First-principles data

According to LDA, ScPt<sub>2</sub>Si<sub>2</sub> (I4/mmm) has a calculated bandgap energy of 0.00 eV.

According to MACE-MPA-0 (machine-learned potential), ordered AgGe<sub>0.5</sub>Sn<sub>0.5</sub> (P4/mmm) has an atomic volume of 20.6 Å^3/atom.

At the r²SCAN level, Cs<sub>2</sub>AgAs (Cmcm) shows a longest Ag bond length in the first coordination shell of 2.541 angstrom.

At the rVV10 level, ordered ZnS<sub>0.2</sub>Se<sub>0.6</sub>Te<sub>0.2</sub> (Imm2) shows a calculated bandgap energy of 0.85 eV.